DFT results

With HSE06, we obtain for ordered Cs₂Se₀.₂₅S₀.₂₅Te₀.₅ (P2/m) a mean distance from the Cs site to its first shell of neighbours of 4.033 Å. With PBEsol, we obtain for Cs₄NiPtSe₄ (Cm) a mean distance from the Cs site to its first shell of neighbours of 3.627 Å.